Computed values

TiW<sub>3</sub> in C2/m by EAM (force field) => mean atomic volume 16.3 Å³ per atom
Mg2Zn3SeTe4 in Cm by GGA-PBE => computed widest band gap in the vicinity of the Fermi level 0.608 eV, computed E<sub>LUMO</sub> − E<sub>HOMO</sub> 0.608 eV